First-principles data

Compound; Space group; Method; Formation energy from the elements [eV per atom]
Mg4Pt3H5; I4mm; r2SCAN; -0.6
Ca2(BO3)Cl; P2_1/c; r2SCAN; -3.1
Hf3RuOs2; P-3m1; r2SCAN; -0.8
NaB12; Fm-3m; r2SCAN; 0.1
Mg2ZnS3; I-4m2; HSE06; -1.4
KSiH3 (potassium silyl); P2_1/m; r2SCAN; -0.2
ordered Ge0.85Si0.15Se1.8S0.2; P222; HSEsol; -0.3
Pb2Bi2Te2Se2S; P-3m1; HSE06+D3; -0.5
Sc3Mg7N2; P-3m1; r2SCAN; -0.7
BaLaZrTiN4; P4mm; r2SCAN+rVV10; -1.6
Ti3V2O6; C2/m; r2SCAN; -2.7
Fe5RuBe4Si6; I4/mmm; r2SCAN; -0.3